With DD-PBE0 on HSE06 geometries, we obtain for Rh incorporated on the Al sublattice (Rh_Al) in α-alumina (R-3c) (charge -1, spin 1/2, about C1 symmetry, nucleus: O with 3 Al at 1.81 to 1.94 Å and 1 Rh at 2.03 Å, 2.03 Å from the atom with the most spin, mean of 2 alike) an isotropic hyperfine interaction with the oxygen-17 nucleus of -9.96 MHz, an anisotropic part b of the ¹⁷O hyperfine interaction (A∥ = a_iso + 2b) of -2.09 MHz, a nuclear quadrupole coupling constant of ¹⁷O of 2.71 MHz and a Voronoi spin population of the atom of 0.008 electrons.

Calculations on the Nb-In pair (Nb_Hf–In_Hf) in monoclinic hafnium oxide (P2_1/c) (charge -1, spin 1/2, about C1 symmetry, nucleus: O with 1 Nb at 1.94 Å, 1 Hf at 2.10 Å and 1 In at 2.13 Å, 1.94 Å from the atom with the most spin) with DD-PBE0 on HSE06 geometries yield an isotropic hyperfine interaction with the oxygen-17 nucleus of 4.43 MHz, an anisotropic part b of the ¹⁷O hyperfine interaction (A∥ = a_iso + 2b) of -4.31 MHz and a Voronoi spin population of the atom of 0.026 electrons.